Calculated properties

Nb4W5 [I4/mmm] by PBEsol => volume per atom 16.4 Å³/atom
BaPdGe2 [R-3m] by PBEsol (remark: without LO-TO splitting) => maximum zone-center phonon frequency (no LO-TO splitting) 187 cm^-1
GeTiTe3, freestanding sheet by PBEsol+DMFT => largest paramagnetic-state d-shell local moment at long times 0.560 μB, instantaneous d-shell moment (maximum over sites) 1.606 μB
ScNi2P2 [No. 139], (100)-oriented surface, thickness t = 7.4 Å by r2SCAN => surface formation energy 1.66 J m-2
Nb24Al27Co [No. 166] by r²SCAN+SOC => electronic DOS in a window of about ±0.4 eV centered on the Fermi energy 0.540 states/eV per atom
GdCuCd [P31m], Pt substituting for Cu (6-fold site), 1 in 9 by r2SCAN => electronic DOS in a window of about ±0.4 eV centered on the Fermi energy 0.670 states/eV per atom, near-EF spin polarization 11.08 %, total spin moment ms of the cell 70.16 μB, largest atomic spin magnetic moment 7.307 μB
U2SO3Cl4 [No. 160] by HISS+SOC (remark: doubtful: it includes the strain energy of another functional's geometry) => UO2Cl2–US2Cl2 mixing energy (R-3m endmembers as reference) 10.92 meV/atom
Ca3Au4 [No. 148], gallium dopant on a gold site (Ga_Au) (site 1 of 3), substitution level 1/16 by HSE06 => substitutional energy 0.89 eV
Nb2Ni [No. 140], (100)-oriented surface, thickness t = 12.3 Å by r²SCAN+rVV10 => surface formation energy 2.96 J m-2
BaIrPdO6 [P312] by PBEsol => bulk modulus K 93 GPa
Ba2HgS3 [Pnma], neutral S vacancy (site 3 of 3), 48-atom cell by HSE06 => largest displacement of a host atom 0.914 Å
FeCoHfSi2 [No. 119], (100)-oriented surface, thickness t = 3.8 Å by HSE06 => largest atomic spin magnetic moment 2.935 μB
LaRhAl11 [No. 2], neutral aluminum-site vacancy (V_Al) (next to 10 Al), supercell size: 26 atoms by LAK => electronic DOS in a window of about ±0.4 eV centered on the Fermi energy 0.361 states/eV per atom
Fe3Ga, (10-10) film, about 13 Å thick, with Ni for the outermost Fe by HSEsol => calculated energy gap 0.00 eV
NbTe5 [No. 63], freestanding sheet, number of layers: 1 by r²SCAN+SOC => E_vac − EF 4.17 eV
BaSeS [No. 63], freestanding sheet, number of layers: 1 by rVV10 => E_f -1.39 eV/atom
Rb2KRhCl6 [P-3m1] by r²SCAN+rVV10+SOC (remark: doubtful) => directional harmonic mean hole mass ⟨1/mh*⟩⁻¹ 5.552 m₀
CaCu2Si [No. 194], zinc dopant on a copper site (Zn_Cu), substitution level 1/16 by optB88-vdW (remark: doubtful: it includes the strain energy of another functional's geometry) => substitutional energy 0.07 eV
Ag5Al4 [No. 139] by EAM (force field) => elastic modulus C44 41.35 GPa, ω_max(Γ) of the simulation cell 260.4 cm^-1, polycrystalline Poisson's ratio ν (Hill average) 0.366, speed of sound (longitudinal, polycrystalline) 4.512 km s⁻¹, isotropic aggregate VS 2.077 km s⁻¹, Debye temperature ΘD from the average sound velocity 272.5 K
D019 Ni3Sn, (10-10)-oriented surface, thickness t = 4.5 Å by PBEsol => electronic DOS in a window of about ±0.2 eV centered on the Fermi energy 1.689 states/eV per atom
AgZn2Ga [P4/mmm], (110) surface, 9.6 Å film by PBEsol (remark: doubtful) => E_vac − EF 4.32 eV
MgAgCu2, (100) surface slab, ~10 Å slab cut parallel to the {110} planes of the tetragonal parent structure by r2SCAN => electronic DOS in a window of about ±0.2 eV centered on the Fermi energy 0.417 states/eV per atom
Sc2Fe3Al [P63/mmc] by PBEsol => isotropic aggregate VS 3.080 km s⁻¹, Debye temperature ΘD from the average sound velocity 425.1 K
AuNiSb [F-43m] by r²SCAN+rVV10 => electronic DOS in a window of about ±0.2 eV centered on the Fermi energy 0.503 states/eV per atom, mean magnitude of the group velocity on the Fermi surface 8.032 10⁵ m/s